* trigonal Ba$_{2}$C$_{12}$La$_{3}$Pt$_{4}$Rb$_{3}$Zn$_{4}$ in P$\bar{3}$m1, trigonal: r2SCAN+rVV10 crystallographic density D$_{x}$ 6.00 g cm⁻³, decomposition energy (negative if stable) 27 meV/atom, cohesive energy per atom 5.54 eV/atom, DOS at the Fermi level 0.43 per eV per atom
* KBiTe2 in C2/c: DFT-r2SCAN crystallographic density D$_{x}$ 5.11 g cm⁻³, decomposition energy (negative if stable) 56 meV/atom, cohesive energy per atom 2.60 eV/atom
* tetragonal C$_{7}$Ta$_{4}$Zr$_{4}$ in I4/mmm, tetragonal: DFT-r2SCAN crystallographic density D$_{x}$ 10.20 g cm⁻³, decomposition energy (negative if stable) 91 meV/atom, cohesive energy per atom 7.99 eV/atom, DOS at the Fermi level 0.31 per eV per atom
* Lu15CuTi16O56 in C2/m: DFT-r2SCAN crystallographic density D$_{x}$ 7.22 g cm⁻³, decomposition energy (negative if stable) 38 meV/atom, cohesive energy per atom 6.93 eV/atom
* tetragonal CoFePd in P4mm, tetragonal: DFT-r2SCAN crystallographic density D$_{x}$ 9.62 g cm⁻³, decomposition energy (negative if stable) 40 meV/atom, cohesive energy per atom 4.63 eV/atom, DOS at the Fermi level 0.47 per eV per atom
* tetragonal BaNbO$_{6}$RbZr in P4/nmm, tetragonal: DFT-r2SCAN crystallographic density D$_{x}$ 5.93 g cm⁻³, decomposition energy (negative if stable) -6 meV/atom, cohesive energy per atom 6.37 eV/atom
* monoclinic As$_{3}$Pt$_{10}$Te$_{17}$ in Pm, monoclinic, treated as non-magnetic: DFT-r2SCAN crystallographic density D$_{x}$ 9.66 g cm⁻³, cohesive energy per atom 3.87 eV/atom, DOS at the Fermi level 0.22 per eV per atom
* rhombohedral BiRh$_{4}$Te$_{7}$ in R3, rhombohedral: DFT-r2SCAN crystallographic density D$_{x}$ 9.09 g cm⁻³, cohesive energy per atom 3.75 eV/atom, DOS at the Fermi level 0.68 per eV per atom
* hexagonal BeNaSb in P6$_{3}$/mmc, hexagonal: r2SCAN+rVV10 crystallographic density D$_{x}$ 3.74 g cm⁻³, decomposition energy (negative if stable) 5 meV/atom, cohesive energy per atom 2.89 eV/atom; vs lab value: density = 3.71 g/cm³ (Ni2In type, directly measured density)
* Na14Tl in P42/mnm: DFT-r2SCAN crystallographic density D$_{x}$ 1.64 g cm⁻³, decomposition energy (negative if stable) 10 meV/atom, cohesive energy per atom 1.16 eV/atom, DOS at the Fermi level 0.44 per eV per atom
* tetragonal GaInN$_{2}$ in P$\bar{4}$m2, tetragonal: DFT-r2SCAN crystallographic density D$_{x}$ 6.60 g cm⁻³, decomposition energy (negative if stable) 57 meV/atom, cohesive energy per atom 4.02 eV/atom
* orthorhombic Ag$_{2}$BaS$_{4}$Si in I222, orthorhombic: r2SCAN+rVV10 crystallographic density D$_{x}$ 4.67 g cm⁻³, decomposition energy (negative if stable) -25 meV/atom, cohesive energy per atom 4.28 eV/atom